Within harmonic transition-state theory on RPBE//rev-vdW-DF2, CH3CH(CH3)OH* → CH3CH(CH2)OH* + H* on Ru(0001) precovered with 1.3 dmpd nm⁻² (1.59 nm² cell, dmpd: 2,4-dimethylpentadienyl) (remark: may be too fast, as any rise to the separated fragments isn't counted; the reactant is unbound in this method, so this means little) is found to have a log10(kf/s⁻¹) at 200 °C of 1.8, a log10(kf/s⁻¹) at 300 °C of 3.6 and a log10(kf/s⁻¹) at 400 °C of 4.9.

the O-transfer step from adsorbed OCHC(C)CHO to the Ir(100) surface, OCHC(C)CHO* → CHC(C)CHO* + O* was studied in harmonic transition-state theory on RPBE//rev-vdW-DF2, where its log10(kf/s⁻¹) at 200 °C equals -1.7, its log10(kf/s⁻¹) at 300 °C equals 1.0, its log10(kf/s⁻¹) at 400 °C equals 3.0 and its lg(k_rev/s⁻¹) at 300 °C, site-normalised, unit coverages equals 5.4.